Within r²SCAN with spin–orbit coupling, BaZn2Sb2 in Pnma (remark: The undoped crystal's own electrons and holes change the coefficient by 10 μV/K or more up to 10¹⁹ per cm³ at 300 K, up to 10²⁰ at 600 K and up to 10²⁰ at 900 K, and the second set's often at heavier doping and lower temperature too. Those values, of which some even have their sign reversed, hang on the overlap, and on giving electrons and holes the same relaxation time. r2SCAN can close a real gap. HSE06 gives these bands a gap of 0.05 eV) is found to have an undoped electrical conductivity over relaxation time at 300 K of 2.2 ×10¹⁸ per Ω m s, an undoped electrical conductivity over relaxation time at 600 K of 4.5 ×10¹⁸ per Ω m s and an undoped electrical conductivity over relaxation time at 900 K of 7.5 ×10¹⁸ per Ω m s.